Q: What does r2SCAN+rVV10 give for amorphous HfO2 with F (rearranged, 3.3 HF adsorbed per nm²) (1.20 nm² slab cell) (remark: a rebuilt layer, which a real surface needn't reach; from a provisional projection; one patch of a glass that a learned potential made)?
A: The initial mean ICOHP of the O–Hf back bonds that survive modification, for surface O that ends up lifted and bonded to 2 added H is -7.12 eV and the avg. intact O-Hf back-bond ICOHP (after modification, lifted surface O bonded to 2 added H) is -3.79 eV.